{"compound": "O(2×1)/Mo(110) with threefold-hollow adsorption at θ_O = 0.5", "system": "surface Mo atom (bonded to O and 10 Mo, and to O and C of the adsorbate; 1.1 Å below the adsorbate-free surface's top heavy atom) beside reacted tricarbonyl(1,3-cyclohexadiene)ruthenium (split into C8H8O2Ru (on Mo and O) and CO (on Mo)), θ = 0.89 nm⁻²", "method": "r2SCAN+rVV10", "remark": "other products may be lower", "interatomic distance between bonded Mo and O atoms [angstrom]": 2.06, "minimum bond distance r_min(Mo–Mo) [angstrom]": 2.62, "d_max(Mo–Mo) [angstrom]": 3.20, "r(Mo_surf–O_ads) [angstrom]": 2.36, "r(Mo_surf–C_ads) [angstrom]": 2.52}